{"compound": "Cr2F5", "space_group": "C2/c, #15", "method": "PBE", "average nearest-neighbor distance at the 2-coordinate F site [Å]": 1.950}
{"compound": "PtWTa2Si4", "space_group": "Pm, #6", "system": "uniaxial [010] strain of -0.75%", "method": "PBE", "average volume per atom [Å³ per atom]": 15.2}